Computed values

According to r²SCAN+D3(BJ)+SOC, the (110) surface of NbIr5Ga4 [P4/mmm] (8.3 Å film) has a work function of 4.89 eV.

At the r2SCAN meta-GGA level, the (1 0 0) facet of Rh6CoPt2 [C2/m] (5.4 Å thick film) shows a work function of 4.71 eV.

According to HSE06 hybrid DFT, the (1 1 0) facet of YHf4Co5 [P4/mmm] (8.9 Å thick film) (remark: doubtful) has a work function of 3.98 eV.

According to HSE06 hybrid DFT, the (0 0 1) facet of Y2PdGe [P21/m] (14.5 Å thick film) has a work function of 2.43 eV.

According to r²SCAN+SOC, the (11-20) facet of Mg3Pd [P63/mmc] (4.6 Å thick film) (remark: doubtful) has a work function of 3.41 eV.

At the r²SCAN+rVV10 level, the (1 1 0) facet of NbVRu2 [P4/mmm] (4.1 Å thick film) shows a work function of 4.55 eV.

According to GGA-PBEsol, a (100) film of ZrAgAl (about 11 Å thick, with Zn for the outermost Ag) has a work function of 3.73 eV.

According to r²SCAN+SOC, the (1 0 0) facet of HfNi7As2 [I4/mmm] (5.6 Å thick film) has a work function of 4.41 eV.

According to HSE12s, a (110) film of CaMgAuIn (about 12 Å thick (on the ordered crystal's own axes)) has a work function of 3.85 eV.

According to HSE12s, the (10-11) surface of V2Pd2C [R-3m] (7.3 Å film) has a work function of 4.36 eV.

At the GGA-PBEsol level, the (1 1 0) facet of HfTaC2 [P4/nmm] (6.8 Å thick film) shows a work function of 3.55 eV.

At the GGA-PBEsol level, the (001) surface of Ru2Rh3Pt4 [C2/m] (11.6 Å film) shows a work function of 5.45 eV.

According to GGA-PBEsol, a (001)-cut slab of Sc2GaSn3 (≈8-Å-thick layer with the outermost Sn substituted by Al, indices in the ordered crystal's lattice basis) has a work function of 3.59 eV.

According to MS0, the (1 0 1) facet of Ti3Fe2Al [P4/mmm] (8.3 Å thick film) has a work function of 3.67 eV.

According to HSE06 hybrid DFT, the (1 1 0) facet of CoPt5Ni4 [P4/mmm] (3.8 Å thick film) has a work function of 5.16 eV.

According to HSE06 hybrid DFT, the (1 1 0) facet of VNi2Al [P4/mmm] (3.7 Å thick film) (remark: doubtful: the cells may be in different spin or electronic states, so their differences needn't come from the stated change) has a work function of 4.29 eV.